Computed values

| compound | space group | case | method | result | experiment |
|---|---|---|---|---|---|
| ε-iron monosilicide | - | -1% biaxial strain in the (111) plane | GGA-PBE | length of lattice vector a 4.427 Å; density 6.428 g/cm^3; average nearest-neighbor distance 2.269 Å; distance from silicon to the closest atom in its first coordination shell 2.264 Å; maximum distance from Si to its first-shell neighbors 2.768 Å; strain along the (111) plane normal 0.568 % | unstrained FeSi (FeSi type, P213): a = 4.487 Å; unstrained FeSi (P213): density 6.1 g/cm³ (300 K) |
| hexagonal MoSeTe | #186 | - | rev-vdW-DF2 | length of lattice vector a 3.419 Å; unit cell dimension c 13.49 Å; density 7.356 g/cm^3; average nearest-neighbor distance 2.610 Å; distance from molybdenum to the closest atom in its first coordination shell 2.554 Å; maximum distance from Mo to its first-shell neighbors 2.723 Å | - |